DFT results

Compound & Symmetry & Case & Theory & Remark & Result \\
\hline
Sc2FeAl3 & R-3m & - & DFT-PBE & - & cell volume per atom 17.0 Å³ per atom \\
KNaSi$_{7}$ & #156 & - & r²SCAN+SOC & doubtful: it includes the strain energy of another functional's geometry & formation energy 0.26 eV/atom \\
Al$_{3}$B$_{3}$N$_{4}$As$_{2}$ & #156 & - & PET-MAD-S 1.6 (machine-learned potential) & doubtful: it includes the strain energy of another functional's geometry & formation energy -0.14 eV/atom \\
KLaHf$_{2}$O$_{6}$ & #38 & P = 4 GPa & PBE0@PBE & - & calculated E$_{g}$ 6.10 eV \\
ScInGa$_{2}$O$_{6}$ & #146 & - & DFT-r2SCAN & - & cell volume per atom 10.9 Å³ per atom \\
B2AsSb & R3m & on the lattice of B2PSb & BLYP & - & calculated E$_{g}$ 0.92 eV \\
ordered Cd$_{0.75}$Zn$_{0.25}$Cl$_{2}$ & - & 2D sheet & AM05 & doubtful & orientationally averaged effective hole mass (harmonic average) 1.314 m_e \\
Na$_{2}$Li$_{2}$TeSe$_{3}$ & #156 & - & DFT-PBEsol & doubtful: it includes the strain energy of another functional's geometry & formation energy -0.77 eV/atom \\